Simulation summary

r2SCAN predicts that AgIn in P-6m2, No. 187 has a lowest optical phonon at the zone centre (negative if imaginary) of 70.56 cm⁻¹.

PBE predicts that LiBiO3 in C2/c, No. 15 has a formation energy of -1.12 eV/atom.

PBE gives HfTi3O8 in P-4m2, No. 115 a volume of 12.3 Å³/atom.

LDA predicts that NbAs in Fm-3m has a density of 8.027 g/cm³, a mean distance to the nearest neighbour of 2.589 Å, a lattice constant a of 5.178 Å and a mean distance from the As site to its 6 nearest neighbours of 2.589 Å. In the lab, NbAs (tetragonal, I41md) shows a density of 7.93 g/cm³.